{"compound": "amorphous Ga-Zn-O with Ga:Zn = 5:1", "system": "O atom (bonded to 2 Ga and 1 Zn; 3.43 Å from the defect) at interstitial H (charge -1; as a hydroxyl; nearest metals Ga at 2.6 Å, Zn at 2.7 Å, Ga at 3.1 Å, Ga at 3.2 Å and Ga at 3.3 Å)", "method": "DFT (r2SCAN)", "remark": "such values missed their lab check; a learned potential made the glass; metals trap two of the electrons, and in HSE06 such forms are almost never as stable as charge +1; includes a lasting rearrangement of the glass", "¹⁷O quadrupole coupling constant (C_Q) [MHz]": 3.77, "quadrupolar asymmetry": 0.61}
{"compound": "α-cristobalite SiO2(101) slab bearing 4.9 single silanols (≡Si-OH) per square nanometer of surface", "system": "band of the bend of CH bonded to two C and Hf (the 5th highest in wavenumber of 5 such; 2 modes per cell) at the reacting site after the step O-H* + Hf(MeCp)2Me(OMe) → O-Hf(MeCp)2(OMe)* + CH4, 1.6 nm² supercell", "method": "r2SCAN+rVV10", "remark": "not checked against measurements; the product may have lower forms", "surface-normal component of the infrared intensity per cell [km/mol]": 5.8}
{"compound": "amorphous InGaZnO4 (cooled at 3 K/ps)", "system": "O atom (of a hydroxyl; neighbours Zn at 1.96 Å (which has 4 O), In at 2.17 Å (6 O); H at 0.983 Å; 0.98 Å from the defect) at interstitial H (charge +1; as a hydroxyl; nearest metals Zn at 2.3 Å, Ga at 2.4 Å, In at 2.5 Å, In at 2.8 Å and Zn at 3.0 Å)", "method": "DFT (r2SCAN)", "remark": "not checked against measurements; a learned potential made the glass; includes a lasting rearrangement of the glass; without the cell's charged background, about 0.2 eV higher per unit of positive charge; with the core hole its sign may differ", "initial-state O 1s core-level shift (CLS) from the mean O binding energy in the defect-free film [eV]": 0.21, "initial-state contribution to the O 1s binding energy shift, referenced to the same atom with no defect present [eV]": 0.68}
{"compound": "Al(NMe2)3 adsorbed on TiN(111), with a full layer of NH in the places of the next N", "system": "molecularly adsorbed at 1.08 per nm²", "method": "r2SCAN+rVV10", "remark": "an idealized termination", "E_def,surf [eV]": 1.20, "deformation energy of the adsorbate [eV]": 1.66, "interaction energy of the deformed adsorbate and surface [eV]": -3.97, "E_c^nl contribution to E_ads [eV]": -0.84}
{"compound": "cubic Laves phase Al2La", "space_group": "Fd-3m", "method": "RPBE + Boltzmann transport", "remark": "the same calculation in r2SCAN missed its lab check; the mean free path is too short for Boltzmann transport to be reliable", "phonon-limited electrical resistivity at 295 K [uOhm cm]": 56.5, "phonon-limited electrical resistivity at 373 K [uOhm cm]": 71.4, "phonon-limited electrical resistivity at 673 K [uOhm cm]": 121}
{"compound": "amorphous TiO2 surface bearing 4.1 OH groups per nm²", "system": "reaction [C2H5O]* + Hf(NMe2)4 → NMe2* + [C2H5O]Hf(NMe2)3 (Hf(NMe2)4 = tetrakis(dimethylamido)hafnium) at a full inhibitor layer of ethanol (bound by EtOH + OH* → C2H5O* + H2O; 4.1 per nm²), less one molecule per cell,, lateral cell area 1.46 nm², under 10 Pa of gas", "method": "transition-state theory on optB88-vdW//r2SCAN+rVV10", "remark": "not checked against measurements; a higher saddle may lie on the way; in the adsorbed product the ligand only bridges to the surface; no saddle was found; one patch of a glass that a learned potential made; the products lie above the transition state; with estimated vibrations", "log10(r_net / s⁻¹) per site at 150 °C, competing reactions neglected": 0.6, "log10(r_net / s⁻¹) per site at 250 °C, competing reactions neglected": 3.0, "log10(r_net / s⁻¹) per site at 350 °C, competing reactions neglected": 3.0}
{"compound": "bare Ru(0001)", "system": "tetrakis(dimethylamido)hafnium adsorbed on a full inhibitor layer of benzotriazole (bound by benzotriazole → C6H5N3*; 1.9 per nm²), 1.57 nm² cell", "method": "r2SCAN+rVV10", "shortest nitrogen–hydrogen distance, from the molecule to an inhibitor [Å]": 2.12, "minimum N(molecule)–Ru(surface) distance [Å]": 2.18, "shortest hafnium–nitrogen distance, from the molecule to an inhibitor [Å]": 2.31, "height of the precursor Hf atom above the topmost heavy atom of the undisturbed layer [Å]": 0.2, "net Bader charge of the adsorbed molecule [e]": 0.15}
{"compound": "amorphous In-Ga-Zn oxide (In:Ga:Zn = 2:1:2)", "system": "H atom (of a hydroxyl; nearest O at 0.993 and 1.82 Å; its O has In at 2.21 Å (which has 6 O), In at 2.32 Å (6 O), In at 2.34 Å (5 O)) at interstitial H (charge +1; as a hydroxyl; nearest metals In at 2.5 Å, Ga at 2.7 Å, In at 2.7 Å, In at 2.9 Å and Ga at 2.9 Å)", "method": "DFT (r2SCAN)", "remark": "such values missed their lab check, which had only other elements; a learned potential made the glass", "²H quadrupole coupling constant C_Q [MHz]": 0.216, "quadrupolar asymmetry": 0.05}
{"compound": "α-germanium", "system": "interstitial H next to interstitial F, at the measured lattice, charge 0, C3v symmetry, atom: the defect's H, with 2 Ge as neighbours", "method": "DFT (r2SCAN)", "remark": "the structure may be metastable in r2SCAN", "on-site force constant along the stiffest axis (all other atoms fixed) [eV/Å²]": 15.6, "on-site IFC (intermediate axis, other atoms fixed) [eV/Å²]": 0.55, "self-force constant along the softest principal axis with the rest of the lattice frozen [eV/Å²]": 0.53, "decrease in harmonic zero-point energy on replacing hydrogen with deuterium [meV]": 51}
{"compound": "bond scission of adsorbed SiHCl3 that gives SiCl3* and H* on molybdenum (110)", "method": "rev-vdW-DF2", "remark": "it probably has a faster way to split; the saddle is mainly another motion than the bond's breaking", "stretched Si-H bond length in the TS geometry (bond breaking) [Å]": 1.48, "modulus of the imaginary harmonic frequency of the transition structure on a rigid slab [1/cm]": 31, "net adsorbate charge at the transition state from Bader analysis [e]": -0.10, "ZPVE correction to the forward barrier height [eV]": 0.00}
{"compound": "gas-phase abstraction from ScCl3 by atomic hydrogen to form ScCl2 and HCl", "method": "PBE0-D3(BJ)//ωB97X-D3(BJ)", "remark": "the same calculation in ωB97M-V missed its lab check on transition metals' reaction enthalpies", "heat of reaction ΔH at 298 K [kJ mol⁻¹]": 75.3}
{"compound": "amorphous In-Ga-Zn oxide (In:Ga:Zn = 5:1:3)", "system": "O atom (neighbours Ga at 1.84 Å (which has 3 O), Zn at 2.03 Å (4 O), Zn at 2.11 Å (4 O), In at 2.32 Å (5 O); 2.86 Å from the defect) at an O vacancy (charge +1; the missing O was bonded to 2 In, 1 Ga and 1 Zn; nearest metals Ga at 2.1 Å, In at 2.2 Å, In at 2.5 Å, Zn at 2.5 Å and In at 3.5 Å)", "method": "LAK on r2SCAN geometries", "remark": "not checked against measurements; a learned potential made the glass; the structure isn't a minimum in HSE06; it may ionize in a larger cell; this form is never the stable one in HSE06", "one-third of the trace of the ¹⁷O hyperfine tensor [MHz]": -67.0, "smallest-magnitude principal component of the oxygen-17 hyperfine interaction [MHz]": -57.0, "intermediate-magnitude principal value of the ¹⁷O hyperfine tensor [MHz]": -57.1, "¹⁷O hyperfine tensor eigenvalue of greatest magnitude [MHz]": -86.8}
{"compound": "a single Ir adatom on Ir(110)", "method": "DFT (PBEsol)", "remark": "the same calculation in r2SCAN+rVV10 missed its lab check on barriers", "ΔE_hop, easy direction [eV]": 1.075, "E_d (hopping, second easiest direction) [eV]": 1.707, "surface exchange barrier [eV]": 1.060}
{"compound": "initially bare NiAl(110), after adsorbing 1.1 S per nm²", "system": "0.92 nm² cell", "method": "r2SCAN+rVV10", "remark": "from a provisional projection", "initial mean ICOHP of intact Ni–Al backbonds, surface Ni later bonded to 1 added S [eV]": -1.56, "final-state average ICOHP of the unbroken back bonds to Al of surface Ni atoms having 1 added S neighbors [eV]": -1.38}
{"compound": "the reaction 2 TiAl(s) + H2(g) → TiAl2(s) + TiH2(s)", "method": "RPBE//rev-vdW-DF2", "remark": "not checked against measurements", "reaction energy from total electronic energies [eV]": -0.86, "ΔG at 200 °C with each gas at 1 bar [eV]": -0.08, "ΔG at 300 °C with each gas at 1 bar [eV]": 0.07, "ΔG at 400 °C with each gas at 1 bar [eV]": 0.22}
{"compound": "Si(111), with one H on each top Si atom", "system": "etch step (*Si)GeH2Cl + HF(g) → *SiH + GeH2ClF(g) (HF breaking the last Ge-Si back bond), 1.15 nm² cell", "method": "r2SCAN+rVV10", "remark": "this method missed its lab check on barriers", "forward barrier from the adsorbed state [eV]": 2.01, "transition-state energy minus the sum of the isolated reactant energies [eV]": 1.69, "reverse barrier from the adsorbed products [eV]": 1.91}
{"compound": "monoclinic HZO", "space_group": "Pc", "system": "O vacancy defect next to a N atom occupying an O lattice site, polar orthorhombic phase, Hf and Zr in alternate (001) planes, charge 0, spin 1/2, on the O site with 1 Hf and 2 Zr at a mean 2.11 Å and the O site with 2 Hf and 2 Zr at a mean 2.19 Å, about C1 symmetry, nucleus: Zr with 5 O at 2.04 to 2.26 Å and 1 N at 2.07 Å, 3.93 Å from the atom with the most spin", "method": "DD-PBE0 on HSE06 geometries", "quadrupole interaction constant eQV_zz/h for zirconium-91 [MHz]": -42.7, "Voronoi atomic spin population ρ [electrons]": 0.137}
{"compound": "amorphous Ga-Zn-O with Ga:Zn = 1:5", "system": "O atom (bonded to 4 Zn; 3.17 Å from the defect) at interstitial H (charge -1; as a hydroxyl; nearest metals Zn at 2.4 Å, Zn at 2.4 Å, Zn at 2.6 Å, Zn at 2.6 Å and Zn at 3.3 Å)", "method": "HSE06 on r2SCAN geometries", "remark": "such values missed their lab check; a learned potential made the glass; it may ionize in a larger cell; metals trap two of the electrons, and in HSE06 such forms are almost never as stable as charge +1; includes a lasting rearrangement of the glass", "¹⁷O quadrupole coupling constant (C_Q) [MHz]": 2.92}
{"compound": "AlH2(N,N′-dimethylacetamidinato) adsorbate on Al/Ir-terminated IrAl(110)", "system": "Me-amd: N,N'-dimethylacetamidinate", "method": "detailed balance with unit sticking on rev-vdW-DF2", "remark": "this method missed its lab check on binding energies; a bond is so stretched that an adsorbate may be little more than its pieces", "log10 k_des(200 °C) in s⁻¹": -23.2, "log10 k_des(300 °C) in s⁻¹": -16.1, "log10 k_des(400 °C) in s⁻¹": -11.2}
{"compound": "NH2/NH-terminated β-Si3N4(0001) with 6.0 NH2 nm⁻² and 6.0 NH nm⁻²", "system": "surface N atom (bonded to H and Si, and to Hf of the adsorbate; 0.1 Å above the adsorbate-free surface's top heavy atom; one of 2 alike) beside the adsorbed product of the step N-H* + N-Hf(NMe2)3* → (N)2Hf(NMe2)2* + HNMe2 (earlier: Hf(NMe2)4 binds at N-H and loses NMe2 as HNMe2), adsorption density 0.67 nm⁻²", "method": "r2SCAN on r2SCAN+rVV10 geometries", "remark": "the product may have lower forms", "ground-state q_Bader(N) [e]": -1.79, "Bader charge of N with the core hole (hole charge included) [e]": -1.47}
{"compound": "Co substituting for Al at the (211) twin boundary in θ-CuAl2", "system": "one solute atom per 0.74 nm²", "method": "DFT (PBEsol)", "remark": "not checked against measurements", "minimum segregation energy over all sites, relative to a substitutional site in bulk CuAl2 (negative if bound) [eV]": -0.90}
{"compound": "gas-phase dissociation SiI(OMe)2⁺ → Si(OMe)2 + I⁺", "method": "ωB97M-V//ωB97X-D3(BJ)", "remark": "not checked against measurements", "E_diss at 0 K [eV]": 4.97}
{"compound": "Ta(NH)F* dissociation to TaNF* + H* over ε-TaN(10-11) with N termination", "method": "optB88-vdW//rev-vdW-DF2", "remark": "the same calculation in rev-vdW-DF2 missed its lab check", "activation barrier relative to the adsorbed reactant [eV]": 0.80}
{"compound": "orthorhombic YCoC2", "space_group": "Amm2", "system": "crystal structure from r²SCAN, cell edges a, b, c in order of increasing length", "method": "LAK", "ballistic-limit conductance per cross-sectional area, current crossing the (001) plane [×10¹⁵ S/m²]": 0.209, "ballistic-limit conductance per cross-sectional area, current crossing the (100) plane [×10¹⁵ S/m²]": 0.315, "ballistic-limit conductance per cross-sectional area, current crossing the (010) plane [×10¹⁵ S/m²]": 0.221, "ballistic-limit conductance per cross-sectional area, current crossing the (110) plane [×10¹⁵ S/m²]": 0.287, "ballistic-limit conductance per cross-sectional area, current crossing the (101) plane [×10¹⁵ S/m²]": 0.297, "ballistic-limit conductance per cross-sectional area, current crossing the (011) plane [×10¹⁵ S/m²]": 0.243}